Relaxed structures from a DFT study of hexafluoroacetylacetone (enol) adsorbed on bare GaN(10-10)

They can include metastable forms and reference structures, such as a clean host or a free molecule. Learned potentials proposed many of the starting structures, and made any amorphous part.

A slab (C5F6Ga48H2N48O2), relaxed in r2SCAN+rVV10 with the first 48 atoms held:
111
Lattice="10.8451 0 0 -4.9375 9.0948 0 0 0 30" pbc="T T F"
N 8.517 0.959 5
N 0.464 2.475 5
N 3.256 3.991 5
N 6.048 5.507 5
N -2.005 7.022 5
N 0.787 8.538 5
Ga 1.319 0.9 5.248
Ga 4.111 2.416 5.248
Ga 6.903 3.932 5.249
Ga -1.15 5.448 5.248
Ga 1.642 6.963 5.248
Ga 4.434 8.479 5.248
Ga 6.825 0.746 5.797
Ga -1.228 2.262 5.797
Ga 1.564 3.777 5.797
Ga 4.356 5.293 5.797
Ga -3.697 6.809 5.797
Ga -0.904 8.325 5.797
N 3.105 0.939 5.881
N 5.897 2.455 5.882
N -2.155 3.97 5.882
N 0.637 5.486 5.881
N 3.429 7.002 5.881
N -4.624 8.518 5.881
N 7.118 0.207 7.729
N -0.935 1.723 7.729
N 1.857 3.238 7.729
N 4.649 4.754 7.729
N -3.404 6.27 7.729
N -0.612 7.786 7.729
Ga -0.011 0.02 7.779
Ga 2.781 1.536 7.779
Ga 5.574 3.052 7.779
Ga -2.48 4.567 7.779
Ga 0.313 6.083 7.779
Ga 3.105 7.599 7.779
N 1.699 0.199 8.649
Ga 8.215 1.515 8.622
N 4.491 1.715 8.649
Ga 0.163 3.03 8.622
N 7.283 3.232 8.65
Ga 2.955 4.546 8.622
N -0.769 4.747 8.649
Ga 5.747 6.062 8.622
N 2.023 6.262 8.649
Ga -2.306 7.577 8.622
N 4.815 7.778 8.649
Ga 0.486 9.093 8.622
Ga 1.39 0.76 10.503
N 8.521 0.966 10.486
Ga 4.19 2.282 10.503
N 0.462 2.473 10.472
Ga 6.989 3.795 10.521
N 3.256 3.993 10.476
Ga -1.083 5.309 10.487
N 6.043 5.501 10.492
Ga 1.727 6.823 10.496
N -2.011 7.019 10.476
Ga 4.51 8.337 10.508
N 0.787 8.533 10.48
Ga 6.805 0.783 11.347
Ga -0.935 8.367 11.337
N 3.089 0.968 11.38
Ga -1.226 2.293 11.37
N 5.887 2.486 11.397
Ga 1.555 3.79 11.364
N -2.14 4.011 11.443
Ga 4.327 5.31 11.385
N 0.613 5.496 11.368
Ga 7.125 6.843 11.354
N 3.414 7.023 11.396
N 6.204 8.545 11.399
N 7.13 0.171 13.238
N 1.865 3.218 13.195
Ga 0.354 6.084 13.197
N -3.388 6.253 13.248
N -0.617 7.755 13.222
Ga 2.801 1.514 13.303
N 9.921 1.696 13.254
Ga 5.581 3.028 13.334
Ga 8.368 4.547 13.337
N 4.635 4.724 13.284
Ga 3.128 7.559 13.315
Ga 5.911 9.072 13.331
Ga 5.342 0.127 13.867
Ga 8.133 1.644 13.868
Ga 5.664 6.19 13.893
Ga -2.389 7.731 13.911
Ga 0.185 3.011 14.049
N 1.695 0.222 14.126
N 4.497 1.701 14.093
N 7.291 3.227 14.101
Ga 2.875 4.612 14.067
N 2.008 6.258 14.072
N 4.812 7.771 14.126
N -0.703 4.764 14.201
H 1.182 6.162 15.342
C -0.356 4.909 15.687
O 2.675 3.973 15.913
O 0.358 6.037 15.985
C 0.305 3.553 16.109
F -2.367 6.133 16.073
C 1.672 3.36 16.376
F 8.42 4.015 16.551
C -1.627 5.082 16.553
H -0.34 2.914 16.705
F 3.164 1.613 17.001
C 2.044 2.227 17.36
F 1.075 1.309 17.479
F -1.323 5.362 17.814
F 2.235 2.78 18.572

A slab (C5F6Ga48H2N48O2), relaxed in r2SCAN+rVV10 with the first 48 atoms held:
111
Lattice="10.8451 0 0 -4.9375 9.0948 0 0 0 30" pbc="T T F"
N 8.517 0.959 5
N 0.464 2.475 5
N 3.256 3.991 5
N 6.048 5.507 5
N -2.005 7.022 5
N 0.787 8.538 5
Ga 1.319 0.9 5.248
Ga 4.111 2.416 5.248
Ga 6.903 3.932 5.249
Ga -1.15 5.448 5.248
Ga 1.642 6.963 5.248
Ga 4.434 8.479 5.248
Ga 6.825 0.746 5.797
Ga -1.228 2.262 5.797
Ga 1.564 3.777 5.797
Ga 4.356 5.293 5.797
Ga -3.697 6.809 5.797
Ga -0.904 8.325 5.797
N 3.105 0.939 5.881
N 5.897 2.455 5.882
N -2.155 3.97 5.882
N 0.637 5.486 5.881
N 3.429 7.002 5.881
N -4.624 8.518 5.881
N 7.118 0.207 7.729
N -0.935 1.723 7.729
N 1.857 3.238 7.729
N 4.649 4.754 7.729
N -3.404 6.27 7.729
N -0.612 7.786 7.729
Ga -0.011 0.02 7.779
Ga 2.781 1.536 7.779
Ga 5.574 3.052 7.779
Ga -2.48 4.567 7.779
Ga 0.313 6.083 7.779
Ga 3.105 7.599 7.779
N 1.699 0.199 8.649
Ga 8.215 1.515 8.622
N 4.491 1.715 8.649
Ga 0.163 3.03 8.622
N 7.283 3.232 8.65
Ga 2.955 4.546 8.622
N -0.769 4.747 8.649
Ga 5.747 6.062 8.622
N 2.023 6.262 8.649
Ga -2.306 7.577 8.622
N 4.815 7.778 8.649
Ga 0.486 9.093 8.622
Ga 1.399 0.761 10.505
N 8.521 0.966 10.484
Ga 4.189 2.281 10.508
N 0.47 2.476 10.472
Ga 6.981 3.789 10.507
N 3.253 3.994 10.475
Ga -1.072 5.314 10.499
N 6.049 5.5 10.478
Ga 1.711 6.808 10.52
N -2.004 7.021 10.472
Ga 4.502 8.334 10.504
N 0.793 8.531 10.475
Ga 6.808 0.777 11.341
Ga 7.125 6.849 11.333
Ga -0.922 8.362 11.338
N 3.097 0.969 11.39
Ga -1.215 2.285 11.365
N 5.892 2.485 11.409
Ga 1.547 3.799 11.371
N -2.147 3.996 11.416
Ga 4.335 5.317 11.358
N 0.593 5.497 11.446
N 3.408 7.02 11.398
N 6.198 8.545 11.381
N 7.128 0.173 13.236
N -0.918 1.714 13.243
N 1.857 3.247 13.207
N -3.381 6.244 13.21
N -0.596 7.747 13.214
Ga 2.784 1.532 13.325
Ga 5.582 3.023 13.343
Ga 8.346 4.526 13.267
N 4.663 4.731 13.252
Ga 0.352 6.062 13.349
Ga 3.113 7.551 13.33
Ga 5.905 9.083 13.312
Ga -2.385 7.74 13.85
Ga 5.336 0.134 13.856
Ga 8.15 1.629 13.856
Ga 5.674 6.21 13.864
Ga 2.886 4.664 13.954
N 1.69 0.208 14.074
N 4.49 1.706 14.111
Ga 0.186 2.993 14.13
N 4.811 7.778 14.111
N 7.295 3.221 14.151
N 2.019 6.263 14.156
N -0.817 4.727 14.308
H 8.278 3.514 15.65
O 0.9 2.619 15.819
C -1.032 4.726 15.805
F -1.521 7.112 15.883
F 3.412 3.989 16.024
F 7.635 5.747 16.03
O -1.723 3.558 16.18
C -1.913 5.872 16.362
C 1.101 3.738 16.486
C 0.278 4.793 16.541
C 2.477 3.817 17.089
H 0.568 5.698 17.05
F 2.862 2.711 17.696
F -1.848 5.949 17.678
F 2.675 4.853 17.891

A slab (C5F6Ga48H2N48O2), relaxed in r2SCAN+rVV10 with the first 48 atoms held:
111
Lattice="10.8451 0 0 -4.9375 9.0948 0 0 0 30" pbc="T T F"
N 8.517 0.959 5
N 0.464 2.475 5
N 3.256 3.991 5
N 6.048 5.507 5
N -2.005 7.022 5
N 0.787 8.538 5
Ga 1.319 0.9 5.248
Ga 4.111 2.416 5.248
Ga 6.903 3.932 5.249
Ga -1.15 5.448 5.248
Ga 1.642 6.963 5.248
Ga 4.434 8.479 5.248
Ga 6.825 0.746 5.797
Ga -1.228 2.262 5.797
Ga 1.564 3.777 5.797
Ga 4.356 5.293 5.797
Ga -3.697 6.809 5.797
Ga -0.904 8.325 5.797
N 3.105 0.939 5.881
N 5.897 2.455 5.882
N -2.155 3.97 5.882
N 0.637 5.486 5.881
N 3.429 7.002 5.881
N -4.624 8.518 5.881
N 7.118 0.207 7.729
N -0.935 1.723 7.729
N 1.857 3.238 7.729
N 4.649 4.754 7.729
N -3.404 6.27 7.729
N -0.612 7.786 7.729
Ga -0.011 0.02 7.779
Ga 2.781 1.536 7.779
Ga 5.574 3.052 7.779
Ga -2.48 4.567 7.779
Ga 0.313 6.083 7.779
Ga 3.105 7.599 7.779
N 1.699 0.199 8.649
Ga 8.215 1.515 8.622
N 4.491 1.715 8.649
Ga 0.163 3.03 8.622
N 7.283 3.232 8.65
Ga 2.955 4.546 8.622
N -0.769 4.747 8.649
Ga 5.747 6.062 8.622
N 2.023 6.262 8.649
Ga -2.306 7.577 8.622
N 4.815 7.778 8.649
Ga 0.486 9.093 8.622
Ga 1.395 0.751 10.506
N 8.507 0.96 10.497
Ga 4.193 2.271 10.507
N 0.457 2.466 10.477
Ga 6.987 3.788 10.514
N 3.257 3.99 10.484
Ga -1.086 5.32 10.484
N 6.063 5.509 10.484
Ga 1.724 6.831 10.493
N -2.007 7.027 10.471
Ga 4.51 8.341 10.512
N 0.784 8.533 10.473
Ga 1.55 3.777 11.343
Ga 4.349 5.33 11.341
Ga 6.787 0.761 11.386
N 3.081 0.98 11.385
Ga -1.239 2.28 11.363
N 5.891 2.479 11.386
N -2.137 4.007 11.429
N 0.619 5.482 11.372
Ga -3.702 6.86 11.37
N 3.41 7.026 11.402
Ga -0.935 8.377 11.364
N 6.2 8.55 11.406
N 4.674 4.721 13.234
Ga 0.356 6.138 13.174
N 7.451 6.25 13.248
N -0.609 7.776 13.17
N 7.104 0.167 13.28
Ga 2.814 1.455 13.336
N -0.909 1.717 13.272
Ga 5.579 2.984 13.317
N 1.847 3.198 13.259
Ga 8.314 4.546 13.294
Ga 3.128 7.587 13.332
Ga -4.886 9.075 13.352
Ga 2.899 4.652 13.841
Ga 8.133 1.625 13.883
Ga 5.666 6.207 13.873
Ga 0.113 3.128 13.967
Ga 5.335 0.069 14.083
N 1.73 0.159 14.141
N 4.492 1.708 14.106
N 7.29 3.211 14.087
N 2.023 6.235 14.074
Ga -2.317 7.632 14.086
N 4.816 7.783 14.126
N -0.762 4.827 14.219
H 1.206 5.899 15.448
C -0.686 5.31 15.637
O 0.297 8.23 15.846
C -1.473 6.621 15.933
O 0.626 5.349 16.079
F -0.78 2.985 16.198
C -0.817 7.811 16.282
F 8.24 4.135 16.539
H -2.381 6.452 16.505
C -1.283 4.227 16.584
F 3.569 0.927 16.983
C -1.514 8.742 17.301
F -2.823 8.482 17.434
F -0.922 4.402 17.842
F -0.933 8.537 18.498

A slab (C5F6Ga48H2N48O2), relaxed in r2SCAN+rVV10 with the first 48 atoms held:
111
Lattice="10.8451 0 0 -4.9375 9.0948 0 0 0 30" pbc="T T F"
N 8.517 0.959 5
N 0.464 2.475 5
N 3.256 3.991 5
N 6.048 5.507 5
N -2.005 7.022 5
N 0.787 8.538 5
Ga 1.319 0.9 5.248
Ga 4.111 2.416 5.248
Ga 6.903 3.932 5.249
Ga -1.15 5.448 5.248
Ga 1.642 6.963 5.248
Ga 4.434 8.479 5.248
Ga 6.825 0.746 5.797
Ga -1.228 2.262 5.797
Ga 1.564 3.777 5.797
Ga 4.356 5.293 5.797
Ga -3.697 6.809 5.797
Ga -0.904 8.325 5.797
N 3.105 0.939 5.881
N 5.897 2.455 5.882
N -2.155 3.97 5.882
N 0.637 5.486 5.881
N 3.429 7.002 5.881
N -4.624 8.518 5.881
N 7.118 0.207 7.729
N -0.935 1.723 7.729
N 1.857 3.238 7.729
N 4.649 4.754 7.729
N -3.404 6.27 7.729
N -0.612 7.786 7.729
Ga -0.011 0.02 7.779
Ga 2.781 1.536 7.779
Ga 5.574 3.052 7.779
Ga -2.48 4.567 7.779
Ga 0.313 6.083 7.779
Ga 3.105 7.599 7.779
N 1.699 0.199 8.649
Ga 8.215 1.515 8.622
N 4.491 1.715 8.649
Ga 0.163 3.03 8.622
N 7.283 3.232 8.65
Ga 2.955 4.546 8.622
N -0.769 4.747 8.649
Ga 5.747 6.062 8.622
N 2.023 6.262 8.649
Ga -2.306 7.577 8.622
N 4.815 7.778 8.649
Ga 0.486 9.093 8.622
Ga 1.394 0.764 10.489
N 8.518 0.956 10.482
Ga 4.197 2.278 10.496
N 0.462 2.476 10.482
Ga 6.978 3.791 10.51
N 3.254 3.988 10.482
Ga -1.073 5.307 10.509
N 6.051 5.508 10.483
Ga 1.72 6.825 10.511
N -2.004 7.02 10.48
Ga 4.506 8.332 10.499
N 0.781 8.537 10.491
Ga 1.537 3.822 11.349
Ga 6.808 0.777 11.359
N 3.095 0.956 11.372
Ga 9.592 2.303 11.352
N 5.882 2.48 11.401
N -2.172 4.002 11.398
Ga 4.341 5.326 11.353
N 0.619 5.522 11.405
Ga -3.699 6.83 11.373
N 3.416 7.029 11.402
Ga -0.927 8.336 11.378
N -4.629 8.538 11.373
Ga 2.845 1.552 13.224
N 9.919 1.698 13.237
N 1.866 3.218 13.243
N 4.66 4.726 13.243
Ga 5.86 9.071 13.229
N 7.131 0.18 13.255
Ga 5.599 3.023 13.337
Ga 8.379 4.535 13.334
Ga 0.329 6.054 13.346
N -3.389 6.255 13.253
Ga 3.128 7.571 13.34
N -0.624 7.759 13.286
Ga 5.346 0.135 13.887
Ga 8.143 1.649 13.915
Ga 0.083 3.159 13.912
Ga 2.877 4.692 13.879
Ga 5.675 6.184 13.908
N 1.709 0.212 13.976
N 4.484 1.715 14.12
N 7.287 3.228 14.127
N -0.769 4.742 14.127
N 2.027 6.268 14.137
Ga -2.35 7.617 14.091
N 4.832 7.785 14.121
H 1.579 0.494 14.951
O -2.581 7.599 16.03
F 6.071 5.334 16.057
F 8.592 0.753 16.229
O 0.692 1.219 16.309
C -3.623 7.311 16.713
F -2.727 5.105 16.774
C 0.012 0.377 16.895
C 7.023 5.804 16.972
C 6.202 8.107 17.19
C 9.442 0.871 17.309
F 9.459 2.154 17.643
H 5.442 7.589 17.758
F 6.527 5.522 18.172
F 8.885 0.177 18.3

A slab (C5F6Ga48H2N48O2), relaxed in r2SCAN+rVV10 with the first 48 atoms held:
111
Lattice="10.8451 0 0 -4.9375 9.0948 0 0 0 30" pbc="T T F"
N 8.517 0.959 5
N 0.464 2.475 5
N 3.256 3.991 5
N 6.048 5.507 5
N -2.005 7.022 5
N 0.787 8.538 5
Ga 1.319 0.9 5.248
Ga 4.111 2.416 5.248
Ga 6.903 3.932 5.249
Ga -1.15 5.448 5.248
Ga 1.642 6.963 5.248
Ga 4.434 8.479 5.248
Ga 6.825 0.746 5.797
Ga -1.228 2.262 5.797
Ga 1.564 3.777 5.797
Ga 4.356 5.293 5.797
Ga -3.697 6.809 5.797
Ga -0.904 8.325 5.797
N 3.105 0.939 5.881
N 5.897 2.455 5.882
N -2.155 3.97 5.882
N 0.637 5.486 5.881
N 3.429 7.002 5.881
N -4.624 8.518 5.881
N 7.118 0.207 7.729
N -0.935 1.723 7.729
N 1.857 3.238 7.729
N 4.649 4.754 7.729
N -3.404 6.27 7.729
N -0.612 7.786 7.729
Ga -0.011 0.02 7.779
Ga 2.781 1.536 7.779
Ga 5.574 3.052 7.779
Ga -2.48 4.567 7.779
Ga 0.313 6.083 7.779
Ga 3.105 7.599 7.779
N 1.699 0.199 8.649
Ga 8.215 1.515 8.622
N 4.491 1.715 8.649
Ga 0.163 3.03 8.622
N 7.283 3.232 8.65
Ga 2.955 4.546 8.622
N -0.769 4.747 8.649
Ga 5.747 6.062 8.622
N 2.023 6.262 8.649
Ga -2.306 7.577 8.622
N 4.815 7.778 8.649
Ga 0.486 9.093 8.622
Ga 1.404 0.763 10.508
N 8.518 0.967 10.48
Ga 4.181 2.27 10.507
N 0.467 2.475 10.475
Ga 6.985 3.802 10.497
N 3.245 3.986 10.494
Ga -1.078 5.313 10.492
N 6.05 5.506 10.466
Ga 1.71 6.816 10.506
N -2.002 7.021 10.468
Ga 4.517 8.348 10.501
N 0.776 8.531 10.485
Ga 6.814 0.762 11.346
Ga 4.338 5.332 11.333
Ga -3.716 6.87 11.34
N 3.091 0.977 11.413
Ga -1.217 2.272 11.377
N 5.904 2.48 11.393
Ga 1.538 3.776 11.395
N -2.152 3.985 11.424
N 0.603 5.486 11.412
N 3.415 7.032 11.373
Ga -0.947 8.357 11.383
N -4.642 8.564 11.391
N 7.128 0.189 13.245
N -0.901 1.742 13.24
Ga -2.464 4.599 13.239
N 4.679 4.721 13.237
N 7.429 6.243 13.152
N -0.608 7.762 13.233
Ga 0.065 0 13.346
Ga 5.536 2.995 13.252
N 1.836 3.192 13.292
Ga 0.369 6.113 13.269
Ga 3.137 7.57 13.296
Ga 2.781 1.452 13.378
Ga 5.677 6.231 13.834
Ga 5.333 0.12 13.884
Ga 2.891 4.654 13.863
Ga 8.228 1.532 13.959
N 2.06 6.239 14.038
N 1.742 0.117 14.149
N 4.504 1.718 14.139
N 7.301 3.203 14.086
N 4.817 7.799 14.092
Ga 0.14 3.088 14.172
Ga -2.341 7.566 14.16
N -0.782 4.84 14.257
H 7.17 3.447 15.066
C -1.202 5.334 15.642
O -2.146 6.333 15.584
O -0.057 2.529 15.942
F 8.359 1.013 16.023
F 0.36 7.139 16.068
C -1.753 4.166 16.44
C -1.179 2.95 16.496
F 1.059 5.117 16.511
C -0.022 5.912 16.489
H 8.189 4.369 16.999
C 8.909 1.815 17.128
F 9.639 0.96 17.798
F 7.844 2.15 17.832
F -0.425 6.068 17.756
